DFT results

- Cu₂SrO₃ (#65): PBEsol formation energy -1.34 eV/atom
- AgSrAsS₄ (#82): SevenNet-0 (machine-learned potential) formation energy -0.61 eV/atom
- Ge5C3 (P-4m2): TM (remark: doubtful: it includes the strain energy of another functional's geometry) formation energy 1.02 eV/atom
- MgKAsO₄ (#82): r2SCAN formation energy -2.14 eV/atom